Computed values

r²SCAN run on CsPu2F6 (No. 12) finished: site-projected magnetic moment of Pu = 4.76 μ_B
r²SCAN run on Nb4FeRu5 (No. 12) finished: site-projected magnetic moment of Fe = 2.31 μ_B
r²SCAN run on TaWO6 (No. 225) finished: site-projected magnetic moment of Ta = -0.03 μ_B, site-projected magnetic moment of W = -0.05 μ_B, site-projected magnetic moment of O = 0.18 μ_B
r2SCAN+U+rVV10 run on Rb2KCrBr6 (No. 14) finished: site-projected magnetic moment of Cr = 2.90 μ_B